Calculated properties

At the PBEsol+DMFT level, a (1 0 0) slab of TiPtAuCu intermetallic [I-4m2, no. 119] (thickness t = 5.8 Å) shows a maximum PM-phase persistent d-shell moment of 0.352 Bohr magnetons, a largest instantaneous d-shell moment m_inst of 1.636 Bohr magnetons and a quasiparticle mass enhancement of 1.214. At the PBEsol+DMFT level, KMnSb (potassium manganese antimonide) [P4/nmm, no. 129] (remark: not the ground state) shows a maximum PM-phase persistent d-shell moment of 3.833 Bohr magnetons and a largest instantaneous d-shell moment m_inst of 3.928 Bohr magnetons. At the PBEsol+DMFT level, NbOI3 [C2] shows a maximum PM-phase persistent d-shell moment of 0.015 Bohr magnetons and a largest instantaneous d-shell moment m_inst of 1.564 Bohr magnetons. According to PBEsol+DMFT, a S-for-N substitution in FeCo₂PdN (iron cobalt palladium nitride) [P2/m, no. 10] (substituted fraction x = 1/6) has a maximum PM-phase persistent d-shell moment of 2.365 Bohr magnetons and a largest instantaneous d-shell moment m_inst of 2.669 Bohr magnetons. At the PBEsol+DMFT level, a neutral Ni vacancy in PtPd4Ni4 [I4/mmm] (27-atom cell) shows a maximum PM-phase persistent d-shell moment of 0.681 Bohr magnetons and a largest instantaneous d-shell moment m_inst of 1.062 Bohr magnetons. At the PBEsol+DMFT level, V₃NbCo₂ intermetallic [P4/mmm, no. 123] shows a maximum PM-phase persistent d-shell moment of 0.588 Bohr magnetons, a largest instantaneous d-shell moment m_inst of 1.965 Bohr magnetons and a quasiparticle mass enhancement of 1.606. According to PBEsol+DMFT, the double perovskite MgLa₂RhO₆ (0 1 0) surface (thickness t = 8.4 Å) has a maximum PM-phase persistent d-shell moment of 0.765 Bohr magnetons and a largest instantaneous d-shell moment m_inst of 1.391 Bohr magnetons. At the PBEsol+DMFT level, a Cu-for-Si substitution (site 5 of 8) in 24R-SiC (3.12% Cu doping) shows a maximum PM-phase persistent d-shell moment of 0.025 Bohr magnetons and a largest instantaneous d-shell moment m_inst of 0.429 Bohr magnetons. According to PBEsol+DMFT, a (1 1 0) slab of V₂Sn intermetallic [I4/mmm, no. 139] (thickness t = 4.6 Å) has a maximum PM-phase persistent d-shell moment of 0.890 Bohr magnetons, a largest instantaneous d-shell moment m_inst of 2.103 Bohr magnetons and a quasiparticle mass enhancement of 2.049. According to PBEsol+DMFT, Ta₇VCr₂Mn₂ intermetallic [I4mm, no. 107] has a maximum PM-phase persistent d-shell moment of 0.266 Bohr magnetons, a largest instantaneous d-shell moment m_inst of 1.897 Bohr magnetons and a quasiparticle mass enhancement of 1.170. According to PBEsol+DMFT, Fe3Pt4Ni2 [C2/m] has a maximum PM-phase persistent d-shell moment of 2.730 Bohr magnetons and a largest instantaneous d-shell moment m_inst of 2.912 Bohr magnetons. At the PBEsol+DMFT level, As1 P1 V1 W1 [Pmn2₁, no. 31] shows a maximum PM-phase persistent d-shell moment of 0.281 Bohr magnetons, a largest instantaneous d-shell moment m_inst of 1.886 Bohr magnetons and a quasiparticle mass enhancement of 1.209. At the PBEsol+DMFT level, a (0 1 0) slab of MgCoAs (magnesium cobalt arsenide) [Pnma, no. 62] (thickness t = 5.9 Å) shows a maximum PM-phase persistent d-shell moment of 0.407 Bohr magnetons, a largest instantaneous d-shell moment m_inst of 1.408 Bohr magnetons and a quasiparticle mass enhancement of 1.572. At the PBEsol+DMFT level, a sheet of NbTi2Sn2S10 [C2/m] (2 layers) shows a maximum PM-phase persistent d-shell moment of 0.155 Bohr magnetons, a largest instantaneous d-shell moment m_inst of 1.653 Bohr magnetons and a quasiparticle mass enhancement of 1.100. According to PBEsol+DMFT, an As-for-S substitution (next to 3 Cr and 1 In) in CuInCr₄S₈ (copper indium chromium sulfide) [F-43m, no. 216] (substituted fraction x = 1/16) has a maximum PM-phase persistent d-shell moment of 3.175 Bohr magnetons and a largest instantaneous d-shell moment m_inst of 3.396 Bohr magnetons. At the PBEsol+DMFT level, NiAl₂O₄ (nickel aluminum oxide) [I4₁/amd, no. 141] shows a maximum PM-phase persistent d-shell moment of 1.934 Bohr magnetons and a largest instantaneous d-shell moment m_inst of 1.954 Bohr magnetons. At the PBEsol+DMFT level, a Ti-for-Ge substitution in Fe₂CoGe (iron cobalt germanide) [F-43m, no. 216] (substituted fraction x = 1/8) shows a maximum PM-phase persistent d-shell moment of 2.579 Bohr magnetons and a largest instantaneous d-shell moment m_inst of 2.772 Bohr magnetons. At the PBEsol+DMFT level, Fe₆AlSi (iron aluminum silicide) [P4/mmm, no. 123] shows a maximum PM-phase persistent d-shell moment of 1.659 Bohr magnetons and a largest instantaneous d-shell moment m_inst of 2.257 Bohr magnetons. At the PBEsol+DMFT level, a Zr-for-vanadium substitution in L12 VPd₃ (substituted fraction x = 1/8) (remark: not the ground state) shows a maximum PM-phase persistent d-shell moment of 1.800 Bohr magnetons and a largest instantaneous d-shell moment m_inst of 2.467 Bohr magnetons. At the PBEsol+DMFT level, Ni₆Cu₇Al intermetallic [Amm2, no. 38] shows a maximum PM-phase persistent d-shell moment of 0.269 Bohr magnetons and a largest instantaneous d-shell moment m_inst of 1.018 Bohr magnetons. According to PBEsol+DMFT, Hf₅ScMn₂Ru₄ intermetallic [I4/mmm, no. 139] has a maximum PM-phase persistent d-shell moment of 0.785 Bohr magnetons, a largest instantaneous d-shell moment m_inst of 1.991 Bohr magnetons and a quasiparticle mass enhancement of 1.529. According to PBEsol+DMFT, a Cr-for-vanadium substitution (next to 3 S and 3 Se) in ordered VPtS₁.₅Se₂.₅ [P1, no. 1] (substituted fraction x = 1/4) has a maximum PM-phase persistent d-shell moment of 3.071 Bohr magnetons and a largest instantaneous d-shell moment m_inst of 3.308 Bohr magnetons. According to PBEsol+DMFT, MgCoO₃ (magnesium cobalt oxide) [R-3, no. 148] has a maximum PM-phase persistent d-shell moment of 0.969 Bohr magnetons and a largest instantaneous d-shell moment m_inst of 1.544 Bohr magnetons. At the PBEsol+DMFT level, VZnGa₂ intermetallic [I-4m2, no. 119] shows a maximum PM-phase persistent d-shell moment of 0.468 Bohr magnetons, a largest instantaneous d-shell moment m_inst of 1.989 Bohr magnetons and a quasiparticle mass enhancement of 1.431.